First-principles data

We ran GGA-PBE on Zr2Fe3Ge (P6_3/mmc) (no spin) (remark: doubtful) and found that its DOS near E_F (about ±0.4 eV) is 1.494 states/eV per atom.
When ScMnCo (Imma) is calculated with GGA-PBEsol (remark: not the ground state), the volume is 13.2 Å³ per atom.
When Sn2GeSi5 (Pm) (+1.5% biaxial strain in the (100) plane) is calculated with GFN1-xTB (tight binding), the E_strain is 4.759 meV per atom and the average in-plane normal stress (+ tensile, − compressive) is 2.040 GPa.
When Mg4HfTiSe8 (P222_1) is calculated with HSE, the theoretical bandgap energy is 1.57 eV.
When Mg2CdZnO4 (P4mm) (+0.8% uniaxial strain along [110]) is calculated with MACE-MPA-0 (machine-learned potential), the E_strain is 0.250 meV per atom and the uniaxial stress (+ tensile, − compressive) is 0.894 GPa.
When Ge5Si (Imm2) (+0.5% biaxial strain in the (001) plane) is calculated with optB88-vdW, the theoretical bandgap energy is 0.00 eV.
As measured, AlAs (zincblende, F-43m) at ambient pressure has a static permittivity of 10.1 (300 K). When zinc-blende AlAs (at 4 GPa) is calculated with GGA-PBE, the ε_s is 11.0.
We ran PET-MAD-S 1.6 (machine-learned potential) on Sn4S7Se (R3m) (+1.5% uniaxial strain along [1-100], other dimensions held) and found that its E_strain is 1.463 meV per atom and its uniaxial stress (+ tensile, − compressive) is 1.263 GPa.
When Cd2SeSO8 (Amm2) (-1.6% biaxial strain in the (001) plane) is calculated with GGA-PBE, the theoretical E_g (direct) is 2.353 eV.
When Ga2AlPAs2 (P3m1) is calculated with PW91, the electron band mass is 0.07 m₀.
Experimentally, unstrained SnSe2O6 (α, cubic, Pa-3) has a density of 4.534 g/cm³ (single crystal, calculated from X-ray cell). We ran r²SCAN on SnSe2O6 (Pa-3) (-0.75% uniaxial strain along [001]) and found that its crystal density is 4.446 g/cm³, its average distance from each atom to its closest neighbor is 1.750 Å, its minimum first-shell coordination distance d_min of O is 1.712 Å, its largest O–ligand distance in the first coordination shell is 1.713 Å and its ⟨ε_⊥⟩ is 0.294 %.
When As2Te2S (R3m) is calculated with PBE+D4, the volume is 24.2 Å³ per atom.
Measurements on Zr3Si (P42/n) find a = 11.01, c = 5.45 Å (Ti3P type). When Zr3Si (P4_2/n) is calculated with r²SCAN, the crystal density is 6.057 g/cm³, the average distance from each atom to its closest neighbor is 2.769 Å, the unit-cell edge length a is 11.03 Å, the lattice constant c is 5.443 Å and the average distance from the Zr site to its first coordination shell is 3.180 Å.
When W2MoVS8 (Pmm2) (+1.5% biaxial strain in the (010) plane, other dimensions held) is calculated with r²SCAN, the theoretical bandgap energy is 0.00 eV.
We ran DFT-LDA on PdCrO2 (C2/m) (+3% uniaxial strain along [010], other dimensions held) (remark: doubtful: the average over energy may be far from the value at the Fermi level itself, and can even change the other way) and found that its DOS near E_F (about ±0.4 eV) is 0.396 states/eV per atom.
When a sheet of BiScSTe2 (+3% biaxial strain in its plane) is calculated with r²SCAN, the average distance from each atom to its closest neighbor is 2.930 Å, the thickness between the outermost atoms is 6.604 Å, the minimum first-shell coordination distance d_min of S is 2.869 Å and the largest S–ligand distance in the first coordination shell is 3.065 Å.
We ran PBE+U on VFeSb (F-43m) (on the lattice of NbFeSb) (remark: doubtful) and found that its G_VRH is 42.35 GPa, its Young's modulus E in the Hill approximation is 113.1 GPa, its elastic modulus C11 is 164.2 GPa, its elastic modulus C12 is 90.21 GPa, its elastic modulus C44 is 46.35 GPa and its largest on-site spin moment is 2.730 μ_B.
When TiZn2 (P6_3/mmc) (-1.5% uniaxial strain along [11-20]) is calculated with GGA-PBE, the net magnetic moment μ is 0.41 μB/atom.
When LaMnCuGe2 (I-4m2) is calculated with GGA-PBE, the volume is 18.9 Å³ per atom.
We ran HSEsol on Cs2CuNbSe4 (Fddd) (at 1.5 GPa) and found that its theoretical E_g (direct) is 2.846 eV.
As measured, GaAs0.5Sb0.5 (alloy, F-43m) has a band gap of 0.81 eV. When Ga2SbAs (P3m1) is calculated with HSE, the theoretical bandgap energy is 0.00 eV.
When MgGeO3 (R32) (-1.2% biaxial strain in the (0001) plane) is calculated with GGA-PBEsol, the electron band mass is 0.31 m₀.
When MgLa2O4 (I4/mmm) (+1.6% biaxial strain in the (001) plane) is calculated with r²SCAN, the electron band mass is 0.57 m₀.
When BaSrHf2O6 (P4/mmm) (-1% biaxial strain in the (001) plane) is calculated with GGA-PBEsol, the electron band mass is 0.48 m₀.